Compound  Symmetry  Case  Method  I–Al nearest-neighbour bond length for charge +2 [Å]  Distance of the I atom from the lattice site, charge +2 [Å]  I–Al nearest-neighbour bond length for charge +1 [Å]  Distance of the I atom from the lattice site, charge +1 [Å]  I–Al nearest-neighbour bond length for charge 0 [Å]  Distance of the I atom from the lattice site, charge 0 [Å]
zinc-blende AlAs  F-43m  I on As's site  hybrid DFT (HSE06)  2.82  0.02  2.77  0.14  2.77  0.12